* BaSiO₃ [#166], O vacancy (V_O), Wyckoff position 18h (0.14, 0.86, 0.56): DD-RSH-CAM (remark: further charges may be stable) transition level ε(+2/+1) measured from the VBM 4.92 eV, transition level ε(+2/+1) measured down from the CBM 1.96 eV, transition level ε(+1/0) measured from the VBM 4.97 eV, transition level ε(+1/0) measured down from the CBM 1.91 eV
* AgSO₃F [#4], F vacancy (V_F), crystallographic site 2a located at 0.24, 0.76, 0.62: DD-RSH-CAM (remark: further charges may be stable) transition level ε(+1/-1) measured from the VBM 3.91 eV, transition level ε(+1/-1) measured down from the CBM 3.46 eV